Si(111)–OH (one OH per topmost Si) after F substitution at 5.2 sites per nm², removal of one surface atom as SiF2(g), 1.15 nm² surface cell; RPBE//r2SCAN+rVV10 (remark: not checked against measurements; an upper bound); E_rem, lowest value among the sites found, any ligands sourced from the surface: 4.07 eV
initially bare 4H-SiC(11-20), after adsorbing 7.5 Cl per nm², removal of one surface atom as SiCl(g), 1.07 nm² cell; rev-vdW-DF2//r2SCAN+rVV10 (remark: not checked against measurements; an upper bound); E_rem, lowest value among the sites found, any ligands sourced from the surface: 3.58 eV